Simulation summary

Heusler MnNi2Sn in Fm-3m, (110) surface, 8.4 Å film by DFT (PBEsol) → work function 4.52 eV
zirconium tantalum carbide ZrTaC2 in P4/mmm, (110) face, 6.9 Å film by DFT (PBE) → work function 3.30 eV
Ta-Ti compound Ta3Ti in Fm-3m, (110) face, 4.7 Å film by DFT (PBE) → work function 4.39 eV
HfSTe in P3m1, two-dimensional crystal, 4 layers by DFT (PBE) (remark: doubtful) → work function 4.53 eV
titanium niobium oxide TiNbO4 in I-4m2, (100) face, 3.9 Å film by r²SCAN+rVV10 → work function 3.84 eV
Ti-W compound TiW in Cmmm, (100) face, 9.4 Å film by r2SCAN meta-GGA → work function 3.79 eV
titanium gallium silicide Ti2GaSi, (010) thin film, about 10 Å thick (on the ordered crystal's own axes), with Al for the outermost Ga by DFT-LDA (remark: doubtful) → work function 4.29 eV
titanium nickel silicide TiNiSi2 in Pmmn, (001) face, 4.8 Å film by DFT (PBEsol) → work function 3.95 eV
Mo2SiGe in P21, (100) face, 4.9 Å film by DFT (PBE) → work function 4.19 eV
Al (aluminum), (0001) thin film, about 12 Å thick, with Co for the outermost Al by DFT (PBE) (remark: doubtful) → work function 4.65 eV
tantalum niobium phosphide TaNbP4 in Cm, (010) face, 9.9 Å film by DFT (PBEsol) → work function 4.59 eV
PtCu2 in P21/m, (010) surface, 5.4 Å film by DFT (PBEsol) → work function 4.91 eV
TiSSe, neutral antisite sulfur on the selenium sublattice in a sheet, 36-atom cell by revPBE (remark: doubtful) → work function 5.33 eV
Pd-Au compound PdAu2 in I4/mmm, (001) face, 5.9 Å film by DFT (PBE) → work function 5.13 eV
rocksalt indium phosphide, (001) face, 10.9 Å film by DFT (PBEsol) → work function 4.67 eV [experiment: InP (zincblende, F-43m): work function 4.65 eV (5e+15 carriers per cm³, 300 K, n-type, photoemission)]
Ta-Co compound Ta2Co in I4/mcm, (101) face, 9.5 Å film by DFT (PBEsol) → work function 4.37 eV
marcasite-type RuTe2 in Pnnm, (100) surface, 8.0 Å film by rev-vdW-DF2 → work function 4.12 eV
cobalt nickel silicide CoNi2Si6 in P-3m1, (11-20) face, 7.6 Å film by DFT (PBE) → work function 4.87 eV
scandium vanadium boride ScVB2 in P21/m, (010) face, 9.2 Å film by r²SCAN+rVV10 → work function 3.66 eV
Ge3C in R3m, (11-20) face, 5.4 Å film by DFT (PBEsol) → work function 4.68 eV
α-TiNI in Pmmn, sheet, 2 layers by PBE+D3(BJ) (remark: doubtful: the k-mesh, or the interpolation on it, may be too coarse) → work function 5.32 eV
Mg2SnSiN4 in I-4, (100) face, 7.1 Å film by DFT (PBE) → work function 5.39 eV
Ta2Nb2CN3 in P3m1, (11-20) face, 4.5 Å film by DFT (PBE) → work function 4.03 eV
hafnium tantalum boride HfTaB2 in P4/mmm, (110) face, 4.7 Å film by r2SCAN meta-GGA → work function 4.89 eV